Computed values

Calculations on SnPbGeSi in I2₁2₁2₁ with vdW-DF-C09 (remark: doubtful: it includes the strain energy of another functional's geometry) yield an energy of mixing from Sn2GeSi and Pb2GeSi in the I212121 structure of -1.567 meV/atom.

With LAK, we obtain for Sn3PbGe2Si2 in C2 (remark: doubtful: it includes the strain energy of another functional's geometry) an energy of mixing from Sn2GeSi and Pb2GeSi in the I212121 structure of 1.457 meV/atom.

Calculations on SnPb₃Ge₂Si₂ in C2 with HSE06 (remark: doubtful: it includes the strain energy of another functional's geometry) yield an energy of mixing from Sn2GeSi and Pb2GeSi in the I212121 structure of 1.000 meV/atom.